Relaxed structures from a DFT study of CH3C(O)2CHCO adsorbed on Ir(100)

They can include metastable forms and reference structures, such as a clean host or a free molecule. Learned potentials proposed many of the starting structures, and made any amorphous part.

A slab (C4H4Ir80O3), relaxed in rev-vdW-DF2 with the first 48 atoms held:
91
Lattice="10.9144 0 0 0 10.9144 0 0 0 25" pbc="T T F"
Ir 0 0 6
Ir 2.729 0 6
Ir 5.457 0 6
Ir 8.186 0 6
Ir 0 2.729 6
Ir 2.729 2.729 6
Ir 5.457 2.729 6
Ir 8.186 2.729 6
Ir 0 5.457 6
Ir 2.729 5.457 6
Ir 5.457 5.457 6
Ir 8.186 5.457 6
Ir 0 8.186 6
Ir 2.729 8.186 6
Ir 5.457 8.186 6
Ir 8.186 8.186 6
Ir 1.364 1.364 7.929
Ir 4.093 1.364 7.929
Ir 6.822 1.364 7.929
Ir 9.55 1.364 7.929
Ir 1.364 4.093 7.929
Ir 4.093 4.093 7.929
Ir 6.822 4.093 7.929
Ir 9.55 4.093 7.929
Ir 1.364 6.822 7.929
Ir 4.093 6.822 7.929
Ir 6.822 6.822 7.929
Ir 9.55 6.822 7.929
Ir 1.364 9.55 7.929
Ir 4.093 9.55 7.929
Ir 6.822 9.55 7.929
Ir 9.55 9.55 7.929
Ir 0 0 9.859
Ir 2.729 0 9.859
Ir 5.457 0 9.859
Ir 8.186 0 9.859
Ir 0 2.729 9.859
Ir 2.729 2.729 9.859
Ir 5.457 2.729 9.859
Ir 8.186 2.729 9.859
Ir 0 5.457 9.859
Ir 2.729 5.457 9.859
Ir 5.457 5.457 9.859
Ir 8.186 5.457 9.859
Ir 0 8.186 9.859
Ir 2.729 8.186 9.859
Ir 5.457 8.186 9.859
Ir 8.186 8.186 9.859
Ir 1.356 1.396 11.839
Ir 4.087 1.376 11.811
Ir 6.825 1.357 11.798
Ir 9.56 1.377 11.825
Ir 1.372 4.099 11.827
Ir 4.099 4.094 11.817
Ir 6.824 4.097 11.804
Ir 9.57 4.09 11.835
Ir 1.368 6.826 11.827
Ir 4.076 6.806 11.832
Ir 6.814 6.823 11.803
Ir 9.546 6.825 11.804
Ir 4.084 9.534 11.82
Ir 9.559 9.543 11.821
Ir 1.364 9.562 11.814
Ir 6.816 9.552 11.802
Ir 2.734 0.007 13.627
Ir 5.464 0.004 13.634
Ir 8.178 0.004 13.632
Ir 5.482 2.72 13.625
Ir 8.159 2.726 13.634
Ir 5.47 5.456 13.633
Ir 8.168 5.46 13.629
Ir 5.48 8.19 13.635
Ir 8.159 8.19 13.629
Ir 10.906 10.909 13.634
Ir 2.771 2.646 13.69
Ir 10.889 2.722 13.726
Ir 10.828 5.473 13.726
Ir 10.826 8.223 13.684
Ir 2.805 8.251 13.69
Ir 2.779 5.545 13.819
C 1.414 6.329 15.065
O 2.536 3.989 15.218
O 1.337 7.675 15.227
O 0.452 2.944 15.658
C 0.606 5.365 15.754
C 1.247 4 16.021
H 10.79 5.7 16.499
C 1.683 3.831 17.469
H 2.216 2.876 17.572
H 2.349 4.654 17.76
H 0.801 3.823 18.122

A slab (C4H4Ir80O3), relaxed in rev-vdW-DF2 with the first 48 atoms held:
91
Lattice="10.9144 0 0 0 10.9144 0 0 0 25" pbc="T T F"
Ir 0 0 6
Ir 2.729 0 6
Ir 5.457 0 6
Ir 8.186 0 6
Ir 0 2.729 6
Ir 2.729 2.729 6
Ir 5.457 2.729 6
Ir 8.186 2.729 6
Ir 0 5.457 6
Ir 2.729 5.457 6
Ir 5.457 5.457 6
Ir 8.186 5.457 6
Ir 0 8.186 6
Ir 2.729 8.186 6
Ir 5.457 8.186 6
Ir 8.186 8.186 6
Ir 1.364 1.364 7.929
Ir 4.093 1.364 7.929
Ir 6.822 1.364 7.929
Ir 9.55 1.364 7.929
Ir 1.364 4.093 7.929
Ir 4.093 4.093 7.929
Ir 6.822 4.093 7.929
Ir 9.55 4.093 7.929
Ir 1.364 6.822 7.929
Ir 4.093 6.822 7.929
Ir 6.822 6.822 7.929
Ir 9.55 6.822 7.929
Ir 1.364 9.55 7.929
Ir 4.093 9.55 7.929
Ir 6.822 9.55 7.929
Ir 9.55 9.55 7.929
Ir 0 0 9.859
Ir 2.729 0 9.859
Ir 5.457 0 9.859
Ir 8.186 0 9.859
Ir 0 2.729 9.859
Ir 2.729 2.729 9.859
Ir 5.457 2.729 9.859
Ir 8.186 2.729 9.859
Ir 0 5.457 9.859
Ir 2.729 5.457 9.859
Ir 5.457 5.457 9.859
Ir 8.186 5.457 9.859
Ir 0 8.186 9.859
Ir 2.729 8.186 9.859
Ir 5.457 8.186 9.859
Ir 8.186 8.186 9.859
Ir 1.377 1.367 11.807
Ir 4.099 1.361 11.831
Ir 6.818 1.351 11.841
Ir 9.55 1.366 11.8
Ir 1.372 4.09 11.806
Ir 4.097 4.09 11.832
Ir 6.82 4.085 11.81
Ir 9.556 4.094 11.797
Ir 1.378 6.807 11.82
Ir 4.09 6.829 11.816
Ir 6.816 6.808 11.821
Ir 9.55 6.823 11.802
Ir 9.55 9.539 11.796
Ir 1.378 9.558 11.811
Ir 4.105 9.569 11.846
Ir 6.815 9.56 11.823
Ir 8.225 2.742 13.62
Ir 10.91 2.73 13.628
Ir 8.215 5.461 13.632
Ir 10.896 5.457 13.627
Ir 2.711 8.18 13.629
Ir 5.466 8.18 13.627
Ir 8.2 8.181 13.635
Ir 10.91 8.186 13.629
Ir 8.226 10.902 13.626
Ir 10.888 10.911 13.62
Ir 2.601 -0.001 13.704
Ir 2.646 5.487 13.695
Ir 5.523 5.527 13.686
Ir 2.664 2.696 13.758
Ir 5.551 2.869 13.766
Ir 5.538 10.811 13.81
C 4.142 3.546 15.029
O 4.043 4.887 15.245
O 3.917 0.015 15.293
O 5.646 1.44 15.274
C 3.49 2.471 15.742
C 4.368 1.23 15.937
H 2.783 2.696 16.547
C 4.62 0.911 17.395
H 5.316 0.064 17.464
H 3.674 0.642 17.885
H 5.055 1.785 17.899
